DFT results

1. the Σ21 (111) twist grain boundary in fcc Rh: RPBE (remark: not checked against measurements) work of separation 3.06 J/m²
2. Mo (#229), W diffusion by exchange with a vacancy, occupying the Mo lattice site, associated with a missing Mo atom: RPBE on r²SCAN geometries (remark: not checked against measurements) migration barrier (in all three dimensions) 1.44 eV, top of the highest hop in which the guest moves (above the lowest guest-vacancy pair) 1.44 eV, solute-vacancy binding energy (positive if they attract) 0.00 eV
3. a-InGaZnO4 (cooling rate 270 K/ps), In atom (bonded to 5 O; to 6 O without the defect; 2.22 Å from the defect) at an O vacancy (charge +2; the missing O was bonded to 1 In, 1 Ga and 2 Zn; nearest metals In at 2.2 Å, Ga at 2.4 Å, Zn at 2.4 Å, Zn at 2.5 Å and In at 3.6 Å): HSE06 on r²SCAN geometries (remark: such values missed their lab check, which had only other elements; a learned potential made the glass; the sign means little, as η is near 1) quadrupole coupling C_Q of ¹¹⁵In -212 MHz
4. dried amorphous SiO2, with strained, exposed Si and 1.4 free OH per nm², C atom (bonded to 3 H and C; one of 4 alike) of intact adsorbed SiH3(NiPr2), coverage 0.69 per nm²: PBEsol ΔSCF on r²SCAN+rVV10 geometries (remark: its lab check passed, but had no case like this; one small patch, and a learned potential made the glass; the surface is metastable, as it has a lower form; at best metastable, as a reacted form is lower) core-level C 1s binding energy (from the vacuum level of the adsorbate-free surface, calibrated to one measured line) 290.48 eV
5. In-Ga-O in the amorphous phase (In:Ga at. ratio 3:1), In atom (bonded to 6 O at 2.03 to 2.59 Å), non-defective cell, melt-quench realization 3: r²SCAN with semicore states (remark: such values missed their lab check, which had only other elements; a learned potential made the glass) quadrupole coupling C_Q of ¹¹⁵In -363 MHz
6. TiO2 (amorphous, 4.1 OH/nm²) with the adsorbate from O-H* + Ru(PhEt)(Et-chd) → O-Ru(PhEt)(Et-chd·H)*, H2 adsorbed, A = 1.46 nm², P = 10 Pa: transition-state theory on rev-vdW-DF2//r²SCAN+rVV10 (remark: not checked against measurements; one patch of a glass that a learned potential made; the precursor's own reaction is doubtful) log10 of the equilibrium fractional coverage by the intact molecule, ignoring reactions (250 °C) -7.4
7. interstitial Li in amorphous MgAl2O4, EF = Eg/2 above the VBM: HSE06 on r²SCAN geometries (remark: not checked against measurements; a learned potential made the glass) most stable charge state 1 e
8. yttrium and scandium co-doped monoclinic ZrO2 (P21/c) on 6.25% and 6.25% of cation sites respectively, with 3.12% of O sites vacant for charge compensation, zero pressure, one Zr28Y2Sc2O62 SQS: HSE06 on r²SCAN+rVV10 geometries (remark: not checked against measurements) calculated band gap (counting any defect levels) 5.23 eV
9. Mo segregant at the coincidence interface between Rh(111) and β-Si3N4(0001), Γ = 1/1.56 atoms/nm², 25:3 interface supercell, twisted by 30°, Si3N4 lattice strained 2% and 2%: RPBE (remark: the same calculation in r2SCAN missed its lab check; an idealized interface, with no sites tried inside the Si3N4) Rice-Wang change in the work of separation per solute atom (negative if embrittling) (solute on the Rh fracture surface) -0.12 eV
10. gas-phase dissociation InMe(OH)2 → InMe(OH) + OH: PBE0-D3(BJ)//ωB97X-D3(BJ) (remark: not checked against measurements) bond dissociation energy at 0 K 3.58 eV
11. polar orthorhombic HfO2 (#29), substitutional N impurity at the O site (N_{O}), charge 0, spin 1/2, on the O site with 3 Hf at a mean 2.10 Å, about C1 symmetry, nucleus: Hf with 1 N at 2.10 Å and 6 O at 2.11 to 2.24 Å, 2.1 Å from the atom with the most spin: PBEsol on HSE06 geometries (remark: the electron may be partly the host's own) net spin on the atom (in its Voronoi cell) -0.001 electrons
12. K + Kr system (two neutral atoms in free space), lowest state identified, atoms colliding head-on, vs. initial relative kinetic energy: scalar-relativistic CCSD(T) (remark: not checked against measurements) distance of closest approach (at 1 eV) 2.523 Å, distance of closest approach (at 3 eV) 2.198 Å, distance of closest approach (at 10 eV) 1.832 Å, distance of closest approach (at 30 eV) 1.478 Å, distance of closest approach (at 100 eV) 1.094 Å, distance of closest approach (at 300 eV) 0.805 Å
13. (11-20) slab in vacuum with 10 cation layers cleaved from bulk wurtzite ZnO (space group P6_3mc), in-plane lattice: relaxed, reference area: as cut, surfaces: bare: r²SCAN on r²SCAN+rVV10 geometries (remark: not checked against measurements) surface energy (mean of both faces) 1.16 J/m², energy relative to the bulk wurtzite (P63mc) phase 210.4 meV per cation, magnitude of the difference between its faces' vacuum levels 0.00 eV
14. In-Zn-O in the amorphous phase (In:Zn at. ratio 1:5), O atom (neighbours Zn at 1.93 Å (which has 4 O), Zn at 2.00 Å (4 O), In at 2.10 Å (5 O), Zn at 2.16 Å (5 O); 2.53 Å from the defect) at an O vacancy (charge +2; the missing O was bonded to 3 In and 2 Zn; nearest metals In at 2.5 Å, In at 2.5 Å, Zn at 2.5 Å, In at 2.6 Å and Zn at 2.7 Å): r2SCAN (remark: not checked against measurements; a learned potential made the glass; without the cell's charged background, about 0.2 eV higher per unit of positive charge; with the core hole its sign may differ) initial-state O 1s binding-energy shift (relative to its element's mean in the defect-free film) 0.25 eV, initial-state O 1s binding-energy shift (relative to the same atom without the defect) 0.53 eV
15. Ti (#194), C bound to a monovacancy, C coordinated by 6 Ti: r²SCAN+rVV10 on rescaled r²SCAN geometries (remark: not checked against measurements; a site further from the vacancy may bind it more) binding energy of interstitial C to the vacancy (positive if they attract, without zero-point energy) -0.02 eV, binding energy of interstitial C to the vacancy (positive if they attract, with zero-point energy from r2SCAN) -0.02 eV
16. amorphous indium gallium zinc oxide with an atomic ratio of In:Ga:Zn = 10:1:1, H atom (of a hydroxyl; nearest O at 0.967 and 2.25 Å; its O has In at 2.24 Å (which has 6 O), In at 2.40 Å (6 O), In at 2.44 Å (6 O)) at an O vacancy holding two H (charge +2; as one H on metal and a hydroxyl; the missing O was bonded to 4 In; nearest metals In at 2.1 Å, In at 2.2 Å, In at 2.3 Å, In at 2.3 Å and In at 3.4 Å): HSE06 on r²SCAN geometries (remark: such values missed their lab check, which had only other elements; a learned potential made the glass) quadrupole coupling C_Q of ²H 0.303 MHz, field-gradient asymmetry η 0.05